Simulation summary

PBE0-D3(BJ) gives the gas-phase reaction Al(EtCp)Cl2 → AlHCl2 + cyclo[C(CHCH3)CHCHCHCH] (remark: the same calculation in ωB97M-V missed its lab check on main-group barriers; the saddle lies below the separated products; a bond opens before this saddle, over an unknown barrier) a one-step enthalpy of activation, 298 K of 187.0 kJ mol⁻¹ and an activation entropy ΔS‡ at 298 K, 1 bar, one step of -3 J/(mol K).